Calculated properties

With HSE06, we obtain for a (10-10) slab of Y3PtPd2In3 (P-62m) (6.6 Å thick layer) a work function of 3.1 eV.

Calculations on Cl substituting for O (6-fold site) in La2CuO4 (Cmce) (1 in 16) with HSE06 yield a density of states within about 0.4 eV of the Fermi level of 0.089 states/eV per atom.

With r2SCAN, we obtain for a (10-10) slab of La6GaSn2 (P-62m) (7.1 Å thick layer) a density of states within about 0.2 eV of the Fermi level of 1.342 states/eV per atom.

With HSE06, we obtain for the (110) surface of HfTe4 (P4/mcc) (18.4 Å film) (remark: doubtful: it includes the strain energy of another functional's geometry) a surface energy of 0.1 J/m2.

With HSE06, we obtain for a (101) slab of Ba4Sr4Ca5 (I4/m) (16.5 Å thick layer) a work function of 2.6 eV.

Calculations on the (100) surface of Ta6WMo (I4/mmm) (9.1 Å film) with HSE06 (remark: doubtful: it includes the strain energy of another functional's geometry) yield a surface energy of 2.7 J/m2.

With PBEsol, we obtain for P substituting for N (next to 3 Mg, 1 Ti and 2 Zr) in Mg2ZrTiN4 (P2/m) (1 in 16) a substitution energy of 3.5 eV.

With r2SCAN, we obtain for a neutral selenium vacancy (site 1 of 2) in Y6GeP2Se3 (P-1) (supercell size: 36 atoms) a density of states within about 0.4 eV of the Fermi level of 0.300 states/eV per atom.

Calculations on a (10-10) slab of Pd5Ni (R32) (6.7 Å thick layer) with HSE06 (remark: doubtful: it includes the strain energy of another functional's geometry) yield a surface energy of 1.3 J/m2.

With PET-MAD-S 1.6 (machine-learned potential), we obtain for carbon-site boron (site 1 of 3) in Zr6C5 (C2/m) (substitution level 1/15) a substitution energy of 1.3 eV.

Calculations on MnCo4Ni4 (I4/mmm) with PBEsol yield an elastic constant C13 of 176.6 GPa, an elastic constant C33 of 278.8 GPa, an elastic constant C44 of 156.7 GPa, a largest spin moment on one atom of 2.889 μB, a Poisson's ratio (Hill average) of 0.296 and a longitudinal speed of sound in a polycrystal of 6.147 km/s.

With PBEsol, we obtain for a (101) surface slab of Sc3Ru2Pt (around 12 Å thick, {310} surface in the parent cubic setting, substitutional Fe on the outermost Ru sites) a net magnetic moment of 0.2 μB/atom.

With MACE-MPA-0 (machine-learned potential), we obtain for MgCu2Se2 (R-3m) a bulk modulus of 71 GPa.

With r2SCAN, we obtain for Ge3SiO8 (P2/m) a volume of 9 Å³/atom.

With r2SCAN, we obtain for a (001) slab of Ba2Ag2S2Se (C2/m) (17.8 Å thick layer) an ionization energy of 4.5 eV.

With r2SCAN, we obtain for nitrogen-site carbon (site 4 of 4) in Mo7RuN8 (P3m1) (substitution level 1/16) a substitution energy of 1.1 eV.